cesium orthovanadate (space group No. 44) was studied in DD-r²SCANH, where its calculated band-gap energy equals 6.60 eV.
Ti3NbC2N2 (space group No. 160) (-4.5% uniaxial strain along [11-20]) was studied in HSE06 hybrid DFT, where its calculated band-gap energy equals 0.00 eV.
PtPdSe3S (space group No. 8) was studied in r²SCAN+D3(BJ) (remark: doubtful: the gap is so narrow that the bands may be crossed or inverted), where its calculated band-gap energy equals 0.14 eV.
HfS2 (space group P42/nmc) was studied in TASK, where its calculated band-gap energy equals 1.79 eV. As measured, HfS2 (C6) has a band gap of 1.96 eV (indirect).
Hg2Cd4S3Se3 (space group P3m1) (+1.6% biaxial strain in the (0001) plane) was studied in MVS, where its calculated band-gap energy equals 1.27 eV.
Within HSE06 hybrid DFT, Li2CuAsS4 (space group No. 121) is found to have a calculated band-gap energy of 2.09 eV.
Pb3SnMgTe5 (space group R3m) was studied in DFT (PBEsol), where its calculated band-gap energy equals 0.42 eV.
ordered Cr2FeAl0.5Ga0.5 (space group No. 59) was studied in r2SCAN meta-GGA, where its calculated band-gap energy equals 0.00 eV.
Within HSE06 hybrid DFT, Ni5PtAl2 (space group No. 139) is found to have a calculated band-gap energy of 0.00 eV.
Within HSE06 hybrid DFT, Al2B6N5P3 (space group No. 156) (-2% uniaxial strain along [1-100]) is found to have a calculated band-gap energy of 0.61 eV.
Within HSE06 hybrid DFT, Fe3SnTe2 (space group No. 194) is found to have a calculated band-gap energy of 0.00 eV.
Within HSE06 hybrid DFT, Pt2NiPdS8 (space group No. 2) is found to have a calculated band-gap energy of 0.00 eV.
VNbGe2 (space group P-6m2) (at 5 GPa) was studied in v2-sregTM, where its calculated band-gap energy equals 0.00 eV.
PdS2Br6 (space group No. 2) (on the lattice of PdS2Cl6) was studied in HSE06 hybrid DFT, where its calculated band-gap energy equals 2.05 eV.
Within HSE06 hybrid DFT, CdSnZnSe3 (space group No. 156) is found to have a calculated band-gap energy of 0.00 eV.
Within r²SCAN+D3(BJ), C16H6Cl2N4 (space group No. 14) (at 6 GPa) is found to have a calculated band-gap energy of 1.24 eV.
Nb3Au2 (space group No. 139) (+3% uniaxial strain along [001]) was studied in LAK, where its calculated band-gap energy equals 0.00 eV.
Within TASK, Cs2SI2Br4 (space group No. 139) is found to have a calculated band-gap energy of 1.84 eV.
Within HSE12, Sr2HfFeO6 (space group Fm-3m) is found to have a calculated band-gap energy of 0.00 eV.
perovskite rubidium calcium hydride (+2.4% biaxial strain in the (001) plane) was studied in evGW@r²SCAN, where its calculated band-gap energy equals 7.27 eV.
Within LDA (VWN), MnPd2Li (space group No. 225) is found to have a calculated band-gap energy of 0.00 eV.
Within r2SCAN meta-GGA, Ga2SnTe (space group No. 122) (+3% uniaxial strain along [100]) (remark: doubtful: the gap is so narrow that the bands may be crossed or inverted) is found to have a calculated band-gap energy of 0.13 eV.
Within MGGAC, Ag2HgSiSeTe3 (space group No. 8) (Cm order with 67% unlike pairs) is found to have a calculated band-gap energy of 1.00 eV.
KBa2BiO5 (space group No. 71) (-1.5% biaxial strain in the (010) plane, other dimensions held) was studied in DFT (PBEsol), where its calculated band-gap energy equals 1.77 eV.